Calculated properties

Ir7Tc2C (space group P-6m2) by DFT (r2SCAN) -> TDDFT reflectance at 58.4 nm 33.0 %, TDDFT reflectance at 30.4 nm 1.78 %, TDDFT absorption depth at 58.4 nm 3.7 nm, TDDFT absorption depth at 30.4 nm 14.4 nm